Calculated properties

With HSE, we obtain for K2UTiO6 (Fm-3m) a calculated band gap of 3.54 eV. With r2SCAN+rVV10, we obtain for C26H36N4O6 (P-1) a calculated band gap of 3.74 eV. Calculations on Ga(NH3)2Cl3 (C2/m) with HSE yield a calculated band gap of 4.85 eV. Calculations on Ti2VCl6 (C2/m) with HSE yield a calculated band gap of 2.67 eV. Calculations on Pd8AgZn2 (C2/m) with r²SCAN yield a calculated band gap of 0.00 eV. With HSE, we obtain for La2(CN2)3 (R-3c) a calculated band gap of 4.95 eV. With HSE, we obtain for HgPSeS2 (P-1) a calculated band gap of 2.32 eV. Calculations on C5H8N2O4S (P21/c) with HSE yield a calculated band gap of 4.76 eV. With HSE, we obtain for KLi2CeSb2 (P-3m1) a calculated band gap of 1.17 eV. Calculations on C14H15NO2S (P-1) with r2SCAN+rVV10 yield a calculated band gap of 3.38 eV. Calculations on LiPbBiF8 (I-4) with HSE yield a calculated band gap of 4.07 eV. With r²SCAN, we obtain for V2Rh9Pt (P4/mmm) a calculated band gap of 0.00 eV. With HSE, we obtain for TlGeF3 (P21/m) a calculated band gap of 4.02 eV. With r²SCAN, we obtain for Mg2Au4Sn (C2/m) a calculated band gap of 0.00 eV. With HSE, we obtain for In7IrVO8 (F-43m) a calculated band gap of 1.78 eV. Calculations on C11H8AuCl2N (Cc) with r2SCAN+rVV10 yield a calculated band gap of 2.69 eV. With HSE, we obtain for CdPd3O4 (Pm-3n) a calculated band gap of 0.37 eV. Calculations on Sr3As4 (Fdd2) with HSE yield a calculated band gap of 1.14 eV. With HSE, we obtain for EuGa2As2O7 (R32) a calculated band gap of 2.71 eV. Calculations on GdAu (Cmcm) with r²SCAN yield a calculated band gap of 0.00 eV. With HSE, we obtain for BaTiS4 (C2/c) a calculated band gap of 2.25 eV. With r²SCAN, we obtain for Ba3Ag8Zn3 (Immm) a calculated band gap of 0.00 eV. Calculations on NiRh4Zn (C2/m) with r²SCAN yield a calculated band gap of 0.00 eV. Calculations on Li2InAlF6 (Imm2) with HSE yield a calculated band gap of 5.06 eV.